Simulation summary

| Crystal | System | Method | Largest force drawing Ru back toward the surface [eV/Å] | Upward displacement of the Ru atom at maximum force [angstrom] | Outgoing angle θ_out measured from the normal as the Ru gets clear of the surface [degrees] | Surface-parallel component of the Ru kinetic energy at escape [eV] | Slab kinetic energy as the Ru atom clears the surface [eV] | max. displacement in the slab as the Ru gets clear [angstrom] |
|---|---|---|---|---|---|---|---|---|
| clean Ru(0001) surface after addition of 1.3 O/nm² | recoil ejection of Ru from the surface, single MD trajectory, 9.393 eV outward normal recoil of Ru (9 Ru-Ru, 1 Ru-O surface bonds, depth 1.09 Å below the top atom), cell area 0.76 nm², 0 K | r²SCAN molecular dynamics | 3.75 | 0.48 | 23 | 0.11 | 0.36 | 0.42 |